Cu<sub>5</sub>NiSn<sub>2</sub> (I4/mmm) / HSE06 (remark: doubtful) / energy of mixing from Ni3Sn and Cu3Sn in the Pm-3m structure -12.93 meV/atom